DFT results

formula & space group & case & functional & remark & result \\
\hline
Zr$_{2}$Cd & I4/mmm & r2SCAN structure & HSE06 + Boltzmann transport with a constant mean free path & the same calculation in r2SCAN missed its lab check & Hall carrier density at 295 K from the absolute value of the average Hall coefficient 1.76 ×10²² cm⁻³; Hall-effect mobility at 295 K per nm of carrier mean free path 2.40 cm²/(V s) \\
CCC(C)CCHC(C)O* dissociation into CCC(C)CCHCO* and C* on Ru(10$\bar{1}$1) & - & - & rev-vdW-DF2 & - & length of the breaking C-C bond at the TS 2.05 Å; imaginary frequency of the transition state (magnitude, rigid slab) 392 cm⁻¹; net adsorbate charge at the transition state from Bader analysis -2.15 e; ΔE$_{ZPE}$‡ for the forward reaction -0.06 eV \\
freestanding (100)-oriented ZrO$_{2}$ thin film 6 cation layers thick, cut from the ferroelectric orthorhombic Pca2_1 phase & - & polar axis c, with 2 HF taken up on each face per 26 Å² cell & r2SCAN+rVV10 & not checked against measurements & surface stress component parallel to the 5.06 Å lattice vector (positive = tensile) 0.07 N/m; surface stress τ transverse to the 5.06 Å unit-cell edge (τ > 0 tensile) -1.66 N/m; unsigned shear surface stress along the cell's 5.06 Å side 0.56 N/m \\
CH adlayer on the Ni/Si-terminated NiSi(111) surface & - & 1.16 nm² cell & rev-vdW-DF2 & the surface itself rearranges & Φ at 12.1 adsorbates per nm² 3.97 eV; average Bader charge per adsorbate at a coverage of 12.1 nm⁻² -1.61 e \\
Mo & Im$\bar{3}$m & single vacancy, in a larger cell of 250 sites & DFT-PBEsol & the same calculation in r2SCAN missed its lab check on diffusion in compounds, but not in pure metals & formation energy 2.98 eV \\
Al-doped, O-deficient anatase TiO$_{2}$ (4 Al_Ti + 2 V_O in 16 f.u.) & - & lowest arrangement found, stress-free, space group P-1, the ideal anatase cell's axes a ≤ b & PBEsol on r2SCAN+rVV10 geometries & this method missed its lab check; a lower form of the anatase cell exists & ε$_{∞}$ along a 5.27; relative permittivity at optical frequencies for E ∥ b 5.16; optical permittivity ε$_{∞}$ along c 5.22 \\
bare W(110) & - & reaction Mo(CO)6 → Mo(CO)5* + CO* at a full inhibitor layer of pyridine (bound by pyridine → C5H4N* + ½ H2; 4.7 per nm²), less one molecule per cell,, 1.48 nm² cell & optB88-vdW//r2SCAN+rVV10 & not checked against measurements; from a constrained structure, not a true saddle; other bonds change too; the inhibitors move aside, over an unknown barrier; the top may be a constrained point on the way into the layer & saddle-point energy relative to the isolated reactants -0.31 eV; ΔE$_{TS}$, inhibited minus uninhibited surface, each at its best site 4.19 eV \\
HfSiO4 & I41/amd & Ti on Hf's site & r2SCAN with HSE06 band edges & this method missed its lab check on levels & zero-phonon line for hole capture in charge state -1 4.17 eV; relaxation energy for hole capture in charge state -1 0.85 eV; mean energy of the phonons coupled to hole capture by a centre of charge -1 88 meV; HR factor S, lower limit (h⁺ capture, charge state -1) 9.7; classical barrier for nonradiative hole capture in charge state -1 3.23 eV; full width at half maximum of the emission band at room temperature for hole capture at charge -1 0.67 eV \\
CH$_{2}$CHCHCH$_{2}$* on Rh(211) & - & 1.07 nm² cell & r2SCAN+rVV10//rev-vdW-DF2 & the slab's lower magnetic state isn't used & ΔE$_{ads}$ per adsorbate (mean, 0.9 nm^-2, negative = exothermic) -3.28 eV; ΔE$_{ads}$ per adsorbate (mean, 1.9 nm^-2, negative = exothermic) -3.22 eV; ΔE$_{ads}$ per adsorbate (mean, 2.8 nm^-2, negative = exothermic) -2.82 eV; ΔE$_{ads}$ per adsorbate (mean, 3.7 nm^-2, negative = exothermic) -2.57 eV \\
dissociation of Co(CH$_{3}$N(CH$_{2}$)CH$_{2}$CH$_{2}$N(CH$_{3}$)CH$_{3}$)Cl$_{2}$* into CoCl$_{2}$* and CH$_{3}$N(CH$_{2}$)CH$_{2}$CH$_{2}$N(CH$_{3}$)CH$_{3}$* on Al/Co-terminated CoAl(110) & - & - & rev-vdW-DF2 & this method missed its lab check; the barrier may be too low, as DFT didn't follow the whole path & barrier height from the adsorbed reactant to the transition state 0.77 eV \\
amorphous Al$_{2}$O$_{3}$ with 7.2 OH/nm² & - & reaction O-H* + Si2H6 → O-SiH3* + SiH4, 1.11 nm² cell & ωB97M-V//r2SCAN+rVV10 & not checked against measurements; one patch of a glass that a learned potential made; other bonds change too; the slab has a lower form & E(adsorbed products) − E(separated reactants) -1.76 eV; E(separated products) − E(separated reactants) -1.47 eV; reaction energy for desorption of the gaseous product 0.30 eV \\
Si-Si scission by HF$_{2}$⁻(aq) (Si model cluster: Si(SiH$_{3}$)$_{2}$(OH)-SiH$_{3}$) & - & 4 further explicit waters, etchant at 1 mol/L, associative path & ωB97M-V/SMD//B3LYP-D4 & this method missed its lab check & contribution of the gas-phase electronic energy to Δ‡G at T = 25 °C -22.3 kJ/mol; contribution of implicit solvation to the free energy of activation at 25 °C 45.3 kJ/mol; zero-point vibrational energy (ZPVE) contribution to the Gibbs energy of activation at 25 °C -5.5 kJ/mol; thermal enthalpy correction to ΔG‡ (excluding ZPE) at 25 °C -1.6 kJ/mol; −TΔS contribution to ΔG‡ at 25 °C 56.8 kJ/mol \\
wurtzite AlN with Mg on 25% of the cation sites and Zr on 25% of the cation sites, with the dopants filling adjacent basal planes in turn & - & stress-free, Al24Mg12Zr12N48 cell & DFT-r2SCAN & the same calculation in r2SCAN+rVV10 missed its lab check & piezoelectric coupling coefficient k$_{t}$^2 8.4 % \\
a-In–Ga–Zn–O with cation ratio In:Ga:Zn = 1:4:1 & - & Ga atom (bonded to 5 O; 3.47 Å from the defect) at an O vacancy (charge 0; the missing O was bonded to 1 In and 2 Ga; nearest metals Ga at 1.6 Å, Ga at 1.7 Å, In at 2.0 Å, Ga at 3.0 Å and Ga at 3.3 Å) & LAK on r2SCAN geometries & such values missed their lab check; a learned potential made the glass & C_Q (e²qQ/h) of ⁷¹Ga -9.0 MHz \\
gas-phase reaction WF6(PMe3) → WF6 + PMe3 & - & - & a collision-limit estimate on r2SCAN-D4//PBE0-D3(BJ) & not checked against measurements & log10 k$_{∞}$ (s⁻¹), upper bound, 200 °C 10.5; log10 k$_{∞}$ (s⁻¹), upper bound, 300 °C 11.8; log10 k$_{∞}$ (s⁻¹), upper bound, 400 °C 12.6 \\
gas-phase reaction InEt3 → InEt2 + Et & - & - & a collision-limit estimate on r2SCAN-D4//PBE0-D3(BJ) & not checked against measurements & log10 k$_{∞}$ (s⁻¹), upper bound, 200 °C -3.0; log10 k$_{∞}$ (s⁻¹), upper bound, 300 °C 1.0; log10 k$_{∞}$ (s⁻¹), upper bound, 400 °C 3.9 \\